1. Fe5Pt4Pd (space group P4/mmm), (110) surface, 5.7 Å film: PET-OMat-S (machine-learned potential) surface energy 2.13 J/m²
2. CaCoNiGe2 (space group I-4m2): HSE06 density of states within about 0.4 eV of the Fermi level 0.376 states/eV per atom, spin polarisation near the Fermi level -1.72 %, largest spin moment on one atom 1.835 μB
3. BaRuO4 (space group P21/c), N substituting for O (site 4 of 4), 1 in 16: HSE06 lattice constant a 7.298 Å, lattice constant b 7.853 Å, lattice constant c 9.199 Å, mean distance from the doped site to its nearest neighbour 1.639 Å, change in volume per atom 0.400 %
4. D022 titanium trialuminide, Co(Al) defect (site 1 of 2), 1 in 27: AM05 density of states within about 0.4 eV of the Fermi level 0.581 states/eV per atom, spin polarisation near the Fermi level -6.01 %, net spin moment of the cell 2.271 μB, largest spin moment on one atom 1.502 μB
5. TiVRhGa(110) surface (space group F-43m), 6.5 Å film: HSE06 largest spin moment on one atom 2.543 μB
6. Ti5Ta3C4 (space group Cm), Si(C) defect (next to 2 Ta and 4 Ti), 1 in 8: PBEsol density of states within about 0.4 eV of the Fermi level 0.662 states/eV per atom
7. ScPd9Ag2 (space group P4/mmm), neutral Ag(Pd) defect (site 1 of 4), 24-atom cell: HSE06 density of states within about 0.4 eV of the Fermi level 0.525 states/eV per atom
8. SrRu2IrGa4 (space group R-3m), Mn(Ir) defect, 1 in 4: HSE06 density of states within about 0.4 eV of the Fermi level 0.374 states/eV per atom, spin polarisation near the Fermi level -4.93 %, largest spin moment on one atom 4.060 μB
9. BaRa3Te4 (space group Pm-3m): PBEsol hole mass (harmonic mean over directions) 0.367 m_e, shear modulus (Hill average) 16.43 GPa, Young's modulus (Hill average) 41.80 GPa, highest zone-centre vibration of the computed cell 92.95 cm⁻¹, energy of mixing from RaTe and BaTe in the Fm-3m structure 5.194 meV/atom, Poisson's ratio (Hill average) 0.272
10. stannite-type Cu2CdSiTe4: HSE06 computed widest gap near the Fermi level 1.233 eV, computed gap between filled and empty levels 1.233 eV
11. CoSi4 (space group P3121): HISS density of states within about 0.4 eV of the Fermi level 0.165 states/eV per atom
12. ThIrSi3(100) surface (space group I4mm), 6.4 Å film: PBEsol work function 4.14 eV
13. TaAlB (space group C2/c), C(B) defect, 1 in 10: r²SCAN+SOC density of states within about 0.4 eV of the Fermi level 0.306 states/eV per atom
14. In5GaTe4Se2 (space group P3m1), neutral V(Te) defect (site 4 of 4), 36-atom cell, from the pure elements: HSE06 (remark: doubtful: it includes the strain energy of another functional's geometry) formation energy 1.10 eV
15. Zn5HgSe6 (space group P1): PET-OMat-S+D3(BJ) (machine-learned potential) shear modulus (Hill average) 28.11 GPa, Young's modulus (Hill average) 73.66 GPa, highest zone-centre vibration of the computed cell 238.4 cm⁻¹, Poisson's ratio (Hill average) 0.310, longitudinal speed of sound in a polycrystal 3.959 km/s, transverse speed of sound in a polycrystal 2.076 km/s
16. Sc2BiS (space group R-3m): PBEsol volume 21.1 Å³ per atom